Calculated properties

According to r2SCAN (unrelaxed, spin orbit: False), Sb for Si in plane 5 (site 1, with 2 Ge and 2 Si as neighbours) at a contact of amorphous Ti0.50(Si,Ge)0.50 on Si0.5Ge0.5, sample 2 has a dopant segregation energy referenced to the bulk of -0.196 eV and a shift in the Schottky barrier for electrons of -0.642 eV.
According to r2SCAN (unrelaxed, spin orbit: False), the In-doped a-Ti₀.₃₃(Si,Ge)0.67/Si₀.₅Ge₀.₅ contact (sample 3, dopant on Ge site 4 in plane 2, with 2 Ge and 2 Si neighbors) has a dopant segregation energy referenced to the bulk of -0.611 eV and a shift in the Schottky barrier for electrons of 0.542 eV.